crystal  space group  system  method  remark  result
MoP  P-6m2, #187  freestanding [2-1-10]-oriented nanowire, 0.83 nm in diameter,, 12 atoms/cell, cell formula Mo6P6  PBEsol on rescaled r2SCAN geometries  functionals differ widely on its moments  DOS at EF 0.718 states/(eV atom)
acid-hydrolytic rupture of the Si–N linkage of Si(NH2)2F-NH2 (a molecular model of silicon nitride) by H3O⁺ in aqueous media  -  3 additional explicit water molecules, 1 M etchant, associative mechanism  ωB97M-V/C-PCM//B3LYP-D4  this method missed its lab check; ωB97M-V's Si-N barriers are far below those from measured etch rates  Gibbs energy of activation at 25 °C taken as the largest increase from the reactants or any preceding minimum on or off the reaction path 50.9 kJ mol⁻¹; log10 of the reaction rate per bond in 1/s from the Eyring equation at 25 °C with 1 M etchant 3.9
amorphous In-Ga-Zn oxide (In:Ga:Zn = 5:1:6)  -  O atom (bonded to 4 In at 2.14 to 2.30 Å), defect-free, quenched sample 3  r2SCAN  such values missed their lab check; a learned potential made the glass  ¹⁷O C_Q 2.96 MHz; electric field gradient asymmetry parameter 0.32
V  Im-3m, #229  slip on (110) with slip vector [001]  PBEsol on r2SCAN geometries  not checked against measurements  unstable stacking energy, atoms relaxed only perpendicular to the fault plane 1397 mJ/m²
gas-phase dissociative ionization e⁻ + TiCl3(NHtBu) → TiCl2(NHtBu) + Cl⁺ + 2 e⁻  -  -  B2GP-PLYP-D3(BJ)//ωB97X-D3(BJ)  not checked against measurements  thermochemical threshold Eth(0 K) 17.18 eV
adsorbate-free Ta(110) surface  -  ordered monolayer of the thiol C2H6S (R-SH → RS* + ½ H2, R = ethyl), 4.35 × 10¹⁴ molecules/cm², 1 per cell  r2SCAN+rVV10 on rev-vdW-DF2 geometries  not checked against measurements  per-molecule reaction energy ΔEr (from the uncoated surface and gaseous reactant, ΔEr < 0 favorable) -3.16 eV; work function of the unfunctionalized surface 5.01 eV
hydrogenated amorphous carbon (a-C:H) with 36% H (modelled as C96H54)  -  one HF molecule, at one cell's bottleneck, in a ring of 27 C atoms, centred 1.53 Å from the nearest atom of the undisturbed glass, closest contact H to H 1.69 Å  r2SCAN+rVV10  not checked against measurements; the glass is a bond-switching model  overall permeation barrier along the optimal minimum-energy path (MEP) through the glass, referenced to the isolated gas species 0.65 eV; migration energy Em (deepest site to the peak of the lowest-barrier path across the glass) 1.13 eV; ΔE_ZPE for the barrier to permeation 0.06 eV
LuPd2Si2  I4/mmm, #139  (101) single crystal, in-plane transport perpendicular to [010], fully diffuse surface scattering (p = 0)  r2SCAN + a Boltzmann size-effect model  not checked against measurements; its bulk resistivity comes from a calculation that missed its lab check  295 K resistivity of a square nanowire, 5 nm × 5 nm cross-section 24.1 micro-ohm cm; 295 K resistivity of a square nanowire, 10 nm × 10 nm cross-section 17.6 micro-ohm cm; 295 K resistivity of a square nanowire, 20 nm × 20 nm cross-section 14.3 micro-ohm cm
AlMe3 adsorbed on a free monolayer of WS2  -  coverage 0.72 per nm², intact  RPBE-D3//r2SCAN+rVV10  not checked against measurements; counts from the monomer, though the vapour can be largely dimers  energy of adsorption, negative when adsorption is favorable -0.60 eV
amorphous Si3N4 surface with 4.3 NH2 nm⁻² and 4.3 NH nm⁻²  -  reaction N-H* + Ru(tmm)(CO)3 → N-Ru(CO)3(tmm·H)* (Ru(tmm)(CO)3 = tricarbonyl(trimethylenemethane)ruthenium) at a full inhibitor layer of 2,2,6,6-tetramethyl-3,5-heptanedione (enol) (bound by Hthd + NH2* → C11H19O2* + NH3; 1.7 per nm²), less one molecule per cell,, 10 Pa gas pressure, 1.16 nm² cell  transition-state theory on rev-vdW-DF2//r2SCAN+rVV10  not checked against measurements; from a constrained structure, not a true saddle; its edge-sharing tetrahedra may be unusually reactive; one patch of a glass that a learned potential made; the product can fall back, so it assumes a further step that takes 1 s; the reference layer relaxed to a lower form; the slab has a lower form; the true top may be higher; with estimated vibrations  common logarithm of the net per-site reaction rate in s⁻¹ at 150 °C, competition from other reactions ignored -14.2; common logarithm of the net per-site reaction rate in s⁻¹ at 250 °C, competition from other reactions ignored -14.1; common logarithm of the net per-site reaction rate in s⁻¹ at 350 °C, competition from other reactions ignored -14.0
Mo(110) (clean surface)  -  H2O adsorbed on a full inhibitor layer of 3-hexyne (bound by hexyne → C6H9* + ½ H2; 3.3 per nm²), lateral cell area: 1.54 nm²  transition-state theory on optB88-vdW//r2SCAN+rVV10  r2SCAN+rVV10 missed its lab check on layers' densities and losses  log10 k_des (k_des in s⁻¹) for desorption of the intact molecule at 150 °C 12.7
adsorbate-free amorphous Al2O3  -  reaction O-[C4H12NSi]* + HfCl4 → O-HfCl3* + [C4H12NSi]Cl* at a full inhibitor layer of (dimethylamino)trimethylsilane (bound by SiMe3(NMe2) → SiC4H12N* + CH3*; 0.9 per nm²), 10 Pa gas pressure, 1.11 nm² cell  transition-state theory on r2SCAN+rVV10  not checked against measurements; from a constrained structure, not a true saddle; one patch of a glass that a learned potential made; with estimated vibrations  log₁₀ of the Arrhenius prefactor for the surface reaction starting from the adsorbed state, in s⁻¹, at 250 °C 13.1; decadic logarithm of the rate coefficient in s⁻¹ for reaction out of the adsorbed state at 250 °C -10.7
quartz (SiO2)  P3_221, #154  S at the O position complexed with an O interstitial, charge 0, atom: Si with 3 O at 1.61 Å and 1 S at 2.07 Å, 2.1 Å from the defect  HSE06 ΔSCF on r2SCAN geometries  such values missed their lab check; the frozen core may make Si's shifts 10 to 20% too large  Si 2p core-level binding energy shift from the defect-free crystal -0.54 eV
diamond cubic Si  Fd-3m  Al on Si's site next to interstitial Cr, charge 0, spin 5/2, about C3v symmetry, nucleus: Si with 4 Si at 2.32 to 2.41 Å and 1 Cr at 2.50 Å, 2.5 Å from the atom with the most spin, mean of 3 alike  HSE06  -  Voronoi spin population of the atom 0.083 electrons; local s-channel spin population (PAW-sphere projection) -0.005 electrons; atomic p spin population ρp (PAW sphere) 0.013 electrons; d-projected spin magnetization within the atom's PAW sphere 0.009 electrons
sinoite (Si2N2O)  -  antisite O on the N sublattice complexed with a Si monovacancy, charge -2, spin 1/2, about C1 symmetry, nucleus: Si with 3 N at 1.64 to 1.77 Å and 1 O at 1.65 Å, 3.08 Å from the atom with the most spin  DD-PBE0 on HSE06 geometries  -  Voronoi spin population of the atom -0.003 electrons
amorphous indium gallium zinc oxide with an atomic ratio of In:Ga:Zn = 2:1:2  -  O atom (neighbours Ga at 1.85 Å (which has 4 O), Zn at 1.99 Å (5 O), In at 2.19 Å (6 O)), melt-quench model no. 3, without defects, 1 eV smearing, energy calibration from the experimental ZnO peak position  r2SCAN with half a core hole  such values missed their lab check; a learned potential made the glass  O K-edge absorption threshold (taken at a cross-section of 0.25 Mb) 531.78 eV; O K-edge XAS centroid (528–548 eV) 538.70 eV; X-ray absorption peak energy Ep (O K edge, 1st of 2 peaks) 536.0 eV; position of the 2nd of 2 oxygen K-edge absorption peaks 545.4 eV
TiN(111) ending in a complete oxygen layer at the would-be nitrogen sites, with every third O atom bonded to H  -  (cyclopentadienyl)trimethoxohafnium adsorbed, lateral cell area: 0.93 nm²  r2SCAN+rVV10  crowded by its periodic images  μ_cell(after adsorption) − μ_cell(before adsorption), positive for the positive end outward 0.25 e Å; work-function shift on adsorption -0.50 eV; zero-point energy (ZPE) contribution to the adsorption energy 0.00 eV; entropy of adsorption in the harmonic approximation at 250 °C and 1 bar -271 J/(mol K)
the reaction HCN* → CN* + H* on Si-terminated tetragonal WSi2(112)  -  -  rev-vdW-DF2  this method missed its lab check; the surface itself rearranges  activation energy from the adsorbed reactant 1.32 eV
RuAl  Pm-3m, #221  substitutional Cu on the Ru sublattice at an anti-phase boundary on (110), R = 1/2[1-11], after in-plane sliding away from the ideal structure  RPBE on r2SCAN geometries  not checked against measurements  segregation energy at the site closest to the fault plane (negative = bound) 0.415 eV; minimum segregation energy among sites near the fault, negative if attractive -0.007 eV
Mn substituting for Rh at the Σ5 (310)[001] symmetric tilt grain boundary in RhAl with the CsCl structure  -  solute replacing Rh at 2.1 Å from the GB plane, coverage of 1 atom per 0.84 nm²  r2SCAN  not checked against measurements  impurity segregation energy with respect to a substitutional lattice site in bulk RhAl (negative if bound) -0.11 eV
ScF3(100) at its fivefold site  -  reaction Sc(CH3)* + F* + Al(CH3)3(g) → Sc(CH3)2* + AlF(CH3)2(g) at a top Sc atom (originally bonded to 5 F), 1.62 nm² cell  ωB97M-V//r2SCAN+rVV10  not checked against measurements; a state may be metastable  reaction energy of the ligand uptake step 1.27 eV
4H-SiC  -  C monovacancy complexed with a H interstitial, 4H polytype, charge 0, spin 1/2, on the quasi-cubic site of C, about Cs symmetry, nucleus: Si with 1 H at 1.56 Å and 3 C at 1.86 to 1.88 Å, 3.26 Å from the atom with the most spin  HSE06  the isotropic part lacks core polarization  ²⁹Si Fermi contact term -158 MHz; axial component b of the ²⁹Si hyperfine tensor (A∥ = a + 2b) -22.5 MHz
decomposition of adsorbed CC(CF3)O to adsorbed CF3CO and adsorbed atomic carbon on the Ru(0001) surface  -  -  r2SCAN+rVV10//rev-vdW-DF2  not checked against measurements  ΔE_rxn (species adsorbed separately) -0.19 eV
gaseous SnF3I  -  name: trifluoroiodotin  r2SCAN-D4//ωB97X-D3(BJ)  not checked against measurements; probably a little low, as the bonds to iodine come out too short  vertical first electron affinity 1.51 eV; VDE (anion) 3.63 eV